Computed values

F6 Fe1 Y1 [No. 84]; PBE+U; largest single-site spin moment (m_max) 4.450 Bohr magnetons
Co1 Fe2 Ni1 [No. 10], -2.4% biaxial (100) strain at constant perpendicular cell length; PBE; D(E) averaged from about 0.2 eV below to about 0.2 eV above EF 0.951 states/eV per atom; spin polarization near EF -64.71 %; largest single-site spin moment (m_max) 2.553 Bohr magnetons; strain energy Es 21.35 meV/atom; direction-averaged in-plane stress σip (positive for tension) -12.84 GPa